First-principles data

[transition-state theory on ωB97M-V//r2SCAN+rVV10] hydroxylated α-cristobalite SiO₂(101) with 4.9 single silanols per nm², reaction O-Mn(iPr-amd)* + N2H4 → O-Mn(NHNH2)* + HiPr-amd (co-reactant's ligand exchange; following O-H* + Mn(iPr-amd)2 → O-Mn(iPr-amd)* + HiPr-amd; the grafted Mn is bonded to one O and one OH of the surface; iPr-amd = N,N'-diisopropylacetamidinato), 1.63 nm² slab cell (remark: r2SCAN+rVV10 missed its lab check on barriers; a barrierless path may exist; a lower path may exist; the products lie above the transition state): log10 of the rate constant of crossing the barrier in s⁻¹ (from the adsorbed state, 400 °C) = 7.1
[transition-state theory on HSE06-D3(BJ)//r2SCAN+rVV10] H-precovered AlN(0001), reaction AlCH3(g) + H* → AlH(CH3)* (insertion in a surface bond) at a surface Al atom, θ_H = 0.75 ML, cell area 1.00 nm² (remark: not checked against measurements): log10 of the rate constant of crossing the barrier in s⁻¹ (from the adsorbed state, 1100 °C) = 7.9, log10 of the rate constant of crossing the barrier in s⁻¹ (from the adsorbed state, 1350 °C) = 8.7, log10 of the rate constant of crossing the barrier in s⁻¹ (from the adsorbed state, 1600 °C) = 9.3
[transition-state theory on r2SCAN+rVV10] otherwise H-terminated Ge(001)-(2×1), reaction CH3* + H* → CH4(g) (recombinative desorption) at facing atoms of two dimer rows (Ge-CH3 and Ge-H), 2.56 nm² slab cell (remark: this method missed its lab check on barriers): log10 of the rate constant of crossing the barrier in s⁻¹ (300 °C) = -6.4, log10 of the rate constant of crossing the barrier in s⁻¹ (400 °C) = -3.5, log10 of the rate constant of crossing the barrier in s⁻¹ (500 °C) = -1.3
[transition-state theory on r2SCAN+rVV10] β-Si₃N₄(0001) with 6.0 surface NH₂ and 6.0 surface NH species per square nanometre, reaction N-H* + Co(iPr-amd)2 → N-Co(iPr-amd)* + HiPr-amd (first ligand exchange; iPr-amd = N,N'-diisopropylacetamidinato), 1.50 nm² slab cell (remark: this method missed its lab check on barriers; a higher saddle may lie on the way; the products lie above the transition state): log10 of the rate constant of crossing the barrier in s⁻¹ (from the adsorbed state, 100 °C) = 6.2, log10 of the rate constant of crossing the barrier in s⁻¹ (from the adsorbed state, 200 °C) = 7.5, log10 of the rate constant of crossing the barrier in s⁻¹ (from the adsorbed state, 300 °C) = 8.2, log10 of the rate constant of crossing the barrier in s⁻¹ (from the adsorbed state, 400 °C) = 8.8
[transition-state theory on HSE06-D3(BJ)//r2SCAN+rVV10 with a ωB97M-V cluster correction] otherwise H-terminated Si(001)-(2×1), reaction Ge2H5* + H* → GeH2* + GeH4(g) (elimination from an adsorbed fragment; the group's GeH3 leaves with the other site's H, and its Ge atom bonds to that site) at the two atoms of one dimer (Ge-Ge2H5 and Ge-H), periodic cell with a 2.36 nm² cross section (remark: not checked against measurements; this method's largest rise lies between other states): log10 of the rate constant of crossing the barrier in s⁻¹ (400 °C) = -3.1, log10 of the rate constant of crossing the barrier in s⁻¹ (600 °C) = 1.0, log10 of the rate constant of crossing the barrier in s⁻¹ (800 °C) = 3.5, log10 of the rate constant of crossing the barrier in s⁻¹ (1000 °C) = 5.3
[transition-state theory on HSE06-D3(BJ)//r2SCAN+rVV10] otherwise clean (110)-oriented GaSb surface, reaction Ga(C2H5)2* → GaC2H5* + H* + C2H4(g) (β-hydride elimination; the group's β H atom goes to a surface Ga atom that is three or more bonds from its site) at two bonded surface atoms (Ga-H and Sb-Ga(C2H5)2), 1.58 nm² slab cell (remark: not checked against measurements; the products lie above the transition state): log10 of the rate constant of crossing the barrier in s⁻¹ (400 °C) = 2.3, log10 of the rate constant of crossing the barrier in s⁻¹ (550 °C) = 4.3, log10 of the rate constant of crossing the barrier in s⁻¹ (700 °C) = 5.6
[transition-state theory on RPBE//r2SCAN+rVV10] otherwise H-terminated Si(001)-(2×1) with rebonded SB steps, reaction CH3* + H* → CH4(g) (recombinative desorption) at the two atoms of the upper terrace's last dimer (Si-CH3 and Si-H), 4.73 nm² slab cell (remark: r2SCAN+rVV10 missed its lab check on barriers; a bare dimer is flat rather than buckled in some state): log10 of the rate constant of crossing the barrier in s⁻¹ (400 °C) = -6.5, log10 of the rate constant of crossing the barrier in s⁻¹ (600 °C) = -1.9, log10 of the rate constant of crossing the barrier in s⁻¹ (800 °C) = 0.9, log10 of the rate constant of crossing the barrier in s⁻¹ (1000 °C) = 2.9
[transition-state theory on rev-vdW-DF2//r2SCAN+rVV10] bare InAs(110), reaction Te (adatom) + As (top layer) → Te (top layer) + As (adatom) (an adatom's exchange into the top layer), 1.57 nm² slab cell (remark: not checked against measurements; this method's largest rise lies between other states): log10 of the rate constant of crossing the barrier in s⁻¹ (400 °C) = 8.5, log10 of the rate constant of crossing the barrier in s⁻¹ (550 °C) = 9.3, log10 of the rate constant of crossing the barrier in s⁻¹ (700 °C) = 9.8
[transition-state theory on ωB97M-V//r2SCAN+rVV10] (100) surface of LiF, ligand transfer F* + Sn(CH3)4 → CH3* + SnF(CH3)3, which hands CH3 to a top Li atom (originally bonded to 5 F), lateral cell area of 1.18 nm² (remark: r2SCAN+rVV10 missed its lab check on barriers; a lower path may exist; the products lie above the transition state): log10 of the rate constant of crossing the barrier in s⁻¹ (from the adsorbed state, 150 °C) = -21.3, log10 of the rate constant of crossing the barrier in s⁻¹ (from the adsorbed state, 250 °C) = -14.8, log10 of the rate constant of crossing the barrier in s⁻¹ (from the adsorbed state, 350 °C) = -10.5
[transition-state theory on r2SCAN+rVV10] hydroxylated HfO₂(1̄11) of the monoclinic phase, with 2.3 terminal and 2.3 bridging OH groups per nm², reaction O-H* + O-GaMe2* → (O)2GaMe* + CH4 (later ligand exchange; following O-H* + GaMe3 → O-GaMe2* + CH4; the grafted Ga is bonded to one O and one OH of the surface), periodic cell with a 1.31 nm² cross section (remark: this method missed its lab check on barriers): log10 of the rate constant of crossing the barrier in s⁻¹ (100 °C) = -7.6, log10 of the rate constant of crossing the barrier in s⁻¹ (200 °C) = -3.2, log10 of the rate constant of crossing the barrier in s⁻¹ (300 °C) = -0.4, log10 of the rate constant of crossing the barrier in s⁻¹ (400 °C) = 1.6
[transition-state theory on rev-vdW-DF2//r2SCAN+rVV10] clean Si(001)-(2×1) surface, εxx = εyy = −3.0%, reaction In (second layer) + Si (top layer) → In (top layer) + Si (second layer) (direct exchange between the top two layers; the two bonded atoms swap places directly, with no adatom or vacancy to help), 2.22 nm² slab cell (remark: not checked against measurements; the surface rearranged as it relaxed; this method's largest rise lies between other states): log10 of the rate constant of crossing the barrier in s⁻¹ (from an intermediate, 400 °C) = 10.2, log10 of the rate constant of crossing the barrier in s⁻¹ (from an intermediate, 600 °C) = 10.9, log10 of the rate constant of crossing the barrier in s⁻¹ (from an intermediate, 800 °C) = 11.4, log10 of the rate constant of crossing the barrier in s⁻¹ (from an intermediate, 1000 °C) = 11.7